[r2SCAN molecular dynamics] rearranged form of bare monoclinic HfO2(001), then modified (O replaced by 2 F: 5.7 per nm²), recoil ejection of HfF from the surface, kick along the outward normal to the group HfF as a whole, which has 3 Hf-O and 3 Hf-F bonds to the surface and whose Hf lies 1.69 Å below the highest atom, 1.06 nm² cell at 0 K, one trajectory after a recoil of 12.41 eV, the departing fragment being the kicked atoms with any ligands that hung on them, less any that have broken away (remark: may be off, as the trajectory didn't conserve energy well): normal kinetic energy of the departing fragment at 183.32 fs = 1.05 eV, normal kinetic energy of the departing fragment at 240.32 fs = 0.68 eV, normal kinetic energy of the departing fragment at 306.18 fs = 0.52 eV
[r2SCAN with a full core hole] amorphous gallium-zinc oxide (2:1 Ga:Zn), O atom (neighbours Ga at 1.85 Å (which has 5 O), Zn at 1.88 Å (4 O), Zn at 1.95 Å (4 O)), undefected host, quenched structure no. 7, broadening width 1 eV, energies corrected to reproduce the experimental peak in ZnO (remark: not checked against measurements; a learned potential made the glass): oxygen K-edge photoabsorption cross section at peak 1 of 4 = 1.14 Mb, O K-edge XANES peak height (absolute cross section, 2nd of 4 peaks) = 0.92 Mb, O K-edge XANES peak cross-section (peak 3 of 4) = 0.54 Mb, O K-edge absorption cross section at the 4th of 4 peaks = 0.41 Mb
[r2SCAN] amorphous In-Zn oxide (In:Zn = 1:3), O atom (bonded to 1 In and 2 Zn; 2.47 Å from the defect) at interstitial H (charge -1; as H on metal; nearest metals Zn at 1.6 Å, Zn at 1.7 Å, In at 3.0 Å, Zn at 3.0 Å and In at 3.1 Å) (remark: such values missed their lab check; a learned potential made the glass; the structure isn't a minimum in HSE06; usually not the lowest form at this charge): C_Q(¹⁷O) = 5.39 MHz, EFG tensor asymmetry = 0.31
[HSE06 on r2SCAN geometries] amorphous indium-gallium oxide (1:5 In:Ga), O atom (bonded to 1 In and 2 Ga; 2.38 Å from the defect) at interstitial H (charge -1; as H on metal; nearest metals Ga at 1.5 Å, In at 2.5 Å, Ga at 2.8 Å, Ga at 2.9 Å and Ga at 3.2 Å) (remark: such values missed their lab check; a learned potential made the glass; usually not the lowest form at this charge): C_Q(¹⁷O) = -5.20 MHz
[HSE06] α-Al2O3 (R-3c), Ge on Al's site next to Si on Al's site, charge -1, spin 1/2, about C3 symmetry, nucleus: Al with 6 O at 1.84 to 2.01 Å, 4.47 Å from the atom with the most spin, mean of 3 alike (remark: this charge is never the stable one; the isotropic part lacks core polarization): smallest-magnitude principal value of the ²⁷Al hyperfine tensor = 4.63 MHz, intermediate-magnitude principal value of the ²⁷Al hyperfine tensor = 4.87 MHz, ²⁷Al principal hyperfine constant Aii (largest in magnitude) = 6.46 MHz
[transition-state theory on ωB97M-V//r2SCAN+rVV10 with a CCSD(T) cluster correction] diamond(001)-2×1 with H on all other surface sites, reaction BH2* → BH* + H* (decomposition of an adsorbed fragment; the group's H moves to a surface C atom that is bonded to its site) at the two atoms of one dimer (C-BH2 and bare C), lateral cell area of 1.01 nm² (remark: r2SCAN+rVV10 missed its lab check on barriers; the surface rearranged as it relaxed): log10(k/s⁻¹) at 700 °C = 7.9, log10(k/s⁻¹) at 900 °C = 8.8, log10(k/s⁻¹) at 1100 °C = 9.5
[binary-encounter-Bethe (BEB) theory on G0W0 levels//ωB97X-D3(BJ)] gaseous Nb(O)Me2, name: dimethyloxoniobium (remark: not checked against measurements): total electron-impact ionization cross section Q_ion(50 eV) = 13.1 Å², total electron-impact ionization cross section Q_ion(70 eV) = 13.7 Å², total electron-impact ionization cross section Q_ion(100 eV) = 13.3 Å², total electron-impact ionization cross section Q_ion(200 eV) = 10.6 Å², total electron-impact ionization cross section Q_ion(500 eV) = 6.24 Å², total electron-impact ionization cross section Q_ion(1000 eV) = 3.79 Å²
[optB88-vdW//rev-vdW-DF2] CH₃C(CH₂)CH₂ adsorbed on the Al/Cu-terminated (101) surface of θ-CuAl₂ (remark: the same calculation in rev-vdW-DF2 missed its lab check; the surface itself rearranges): formation energy ΔEf with respect to gaseous CH₄ and H₂ = 3.00 eV